First-principles data

Calculations on a surface Zr atom (bonded to 6 O; 1.4 Å below the surface's top heavy atom; one of 9 alike) of clean m-ZrO2(-111) with HSE06 ΔSCF on r2SCAN+rVV10 geometries (remark: its lab check passed, but had no case like this; its calibration, in a metal, may not carry over; less sure for a transition metal in a compound) yield a core-level Zr 3d5/2 binding energy (from the vacuum level, calibrated to one measured line) of 186.80 eV.